First-principles data

compound & space group & case & measured & method & remark & result \\
\hline
MoTaW(1 1 0) slab & I4mm & 4.5 Å thick film & - & MACE-MPA-0 (machine-learned potential) & - & surface energy per unit area 2.81 J m⁻² \\
germanium dioxide & C2 & germanium-site gallium (Ga_Ge) (site 2 of 3), site fraction 1/8 & - & DFT-PBE & - & net spin magnetic moment per cell 1 Bohr magnetons; maximum spin magnetic moment on a single atom 0.162 Bohr magnetons \\
Na2O2Pt(0 1 0) slab & Immm & 4.6 Å thick film & - & HSE06@PBE & doubtful: the step to a band edge, which was taken from another method's bands, may not hold here & electron affinity (EA) 2.33 eV \\
MgTe3Zn2(11-20) slab & P3m1 & 8.9 Å thick film & - & DFT-HSE06 & - & calculated minimum direct energy gap 2.763 eV \\
moganite (silica) & - & oxygen-site nitrogen (N_O) (site 2 of 3), 8.33% N-doped & - & DFT-PBEsol & - & unit-cell parameter a 13.90 angstrom; unit-cell parameter b 4.948 angstrom; c 8.793 angstrom; doped-site bond distance d_avg, averaged over the 2 nearest neighbours 1.707 angstrom; lattice volume change on a per-atom basis 0.533 % \\
CHf2N(10-10) slab & P-3m1 & 5.5 Å thick film & - & r2SCAN+SOC & - & electronic density of states near the Fermi level (within about 0.2 eV) 0.690 states/eV per atom \\
BiKMg(1 0 0) slab & P4/nmm & 4.9 Å thick film & - & DFT-r2SCAN & - & VBM depth below vacuum 3.09 eV \\
C2SiZr & P63mc & - & - & DFT-PBEsol & without LO-TO splitting & highest Γ-point phonon frequency 822 cm-1 \\
MoS4Ta & P-6m2 & molybdenum-site vanadium, site fraction 1/4 & - & DFT-PBEsol & doubtful & electronic density of states near the Fermi level (within about 0.4 eV) 0.450 states/eV per atom \\
MgAg & R-3m & (10-10) surface, 3.4 Å film & - & DFT (LDA) & - & work function Φ 3.98 eV \\
zincblende indium antimonide(1 1 0) slab & - & 11.7 Å thick film & - & PET-OMAD-S+D3(BJ) (machine-learned potential) & - & surface energy per unit area 0.65 J m⁻² \\
Li2AgSb & Cmcm & Bi substituting for Sb, 1 in 8 & - & DFT-r2SCAN & doubtful: it includes the strain energy of another functional's geometry & substitution energy 0.42 eV \\
NaBiTi2O6 & R3 & Nb substituting for Ti (6-fold site), 25% Nb & - & DFT-PBE & doubtful & net spin magnetic moment per cell 0.250 Bohr magnetons; maximum spin magnetic moment on a single atom 0.096 Bohr magnetons \\
corundum-type In2O3 & R-3c & (0001) surface, 4.9 Å film & In2O3 (Ia-3): electron affinity 4.5 eV & PBE+D3(BJ) & - & electron affinity (EA) 4.55 eV \\
TiPbS2Se2 & P3m1 & Sb substituting for Pb, 1 in 4 & - & rev-vdW-DF2 & - & electronic density of states near the Fermi level (within about 0.4 eV) 0.415 states/eV per atom \\
ordered Ga0.5Al0.5N & - & (110)-oriented slab, approx. thickness: 10 Å, orientation: {100} (parent cubic basis), substitution: B for outermost Al & - & DFT-PBEsol & - & avg. NN distance rNN 1.907 angstrom; vertical distance between the top and bottom atoms 8.450 angstrom; distance from a substituted site to the nearest host atom in the film 1.500 angstrom \\
N3TiZr2 & P-3m1 & neutral interstitial boron atom (B_i), 24-atom supercell, referenced to the pure elements & - & DFT-PBE & - & defect formation enthalpy ΔHf 4.16 eV \\
FeRh & - & (110) film, about 8 Å thick, with Ti for the outermost Fe & - & DFT-PBEsol & - & electronic density of states near the Fermi level (within about 0.2 eV) 1.027 states/eV per atom; spin polarization ratio near the Fermi energy -35.49 %; maximum spin magnetic moment on a single atom 2.961 Bohr magnetons \\
mercury sulfide(10-10) slab & P63mc & 10.8 Å thick film & bulk HgS (P3121): band gap 2.1 eV (red form) & DFT-HSE06 & - & calculated E_gap 0.78 eV \\
ordered Cd0.2Mg0.8O & I-4m2 & oxygen-site nitrogen (N_O) (site 3 of 3), 20% N-doped & - & DFT-r2SCAN & - & unit-cell parameter a 3.237 angstrom; c 24.82 angstrom; doped-site bond distance d_avg, averaged over the 4 nearest neighbours 2.100 angstrom; lattice volume change on a per-atom basis 2.784 % \\
AgSbI4 & P3m1 & - & - & PBE+D3(BJ) & doubtful: the average over energy may be far from the value at the Fermi level itself, and can even change the other way & electronic density of states near the Fermi level (within about 0.4 eV) 0.440 states/eV per atom \\
C2NNbZr2 & P-3m1 & - & - & r2SCAN+SOC & - & electronic density of states near the Fermi level (within about 0.2 eV) 0.247 states/eV per atom \\
In2Mg(0 1 0) slab & C2/m & 10.8 Å thick film & - & r2SCAN+D3(BJ) & doubtful: it includes the strain energy of another functional's geometry & surface energy per unit area 0.76 J m⁻² \\
BGeLiO4(1 0 0) slab & I-4 & 4.5 Å thick film & - & DFT-PBE & - & electron affinity (EA) 5.09 eV \\
Nb2CSn MAX phase & P63/mmc & - & - & DFT-PBEsol & - & electronic density of states near the Fermi level (within about 0.4 eV) 0.479 states/eV per atom \\
InAlN2 & P3m1 & - & - & PET-MAD-S 1.6 (machine-learned potential) & - & cell volume per atom 12.9 Å³ per atom \\
GaIn6P7 & R3m & neutral P vacancy (site 2 of 7), 42-atom cell & - & r2SCANh & doubtful & net spin magnetic moment per cell 1 Bohr magnetons \\
BaSnF6 & R-3 & - & - & DFT-PBEsol & - & unit-cell parameter a 6.192 angstrom; c 15.86 angstrom \\
Al5GaIn2O12 & P1 & - & - & HSE06@PBE & - & calculated E_gap 4.56 eV \\
GeN4Si2 & I-42d & - & - & PET-MAD-S 1.6 (machine-learned potential) & - & cell volume per atom 10.1 Å³ per atom \\
zinc silicon nitride & P3m1 & - & - & MACE-MPA-0+D3(BJ) (machine-learned potential) & - & cell volume per atom 10.6 Å³ per atom \\
Al4CuPt3 & R3 & aluminum-site tin (Sn_Al) (next to 1 Cu and 6 Pt), 25% Sn-doped & - & DFT-PBE & - & electronic density of states near the Fermi level (within about 0.4 eV) 0.289 states/eV per atom \\